Computed values

LAK on r2SCAN geometries predicts that a Ga atom (bonded to 6 O; 2.42 Å from the defect) at interstitial H (charge +1; as a hydroxyl; nearest metals In at 2.3 Å, Ga at 2.4 Å, In at 2.5 Å, Ga at 2.6 Å and Ga at 2.9 Å) in amorphous InGaZnO4 (remark: such values missed their lab check; a learned potential made the glass) has a quadrupole coupling C_Q of ⁷¹Ga of 6.4 MHz.